First-principles data

formula	system	theory	avg. d(In–O_carboxyl) [Å]	mean coordination bond length ⟨In–N(amine)⟩ [Å]	mean In–O(water) bond distance [Å]	number of hydrogen bonds donated to outer-sphere water molecules	number of H-bonds accepted from outer-shell waters
aqueous [In(C5H8NO2)(H2O)4]²⁺ ion	octahedral, singlet, ligand bound by 1 amine N and 1 carboxyl O; ligand, in any protonation state: L-prolinate	B3LYP-D4/C-PCM with 12 explicit outer waters	2.176	2.255	2.199	7	2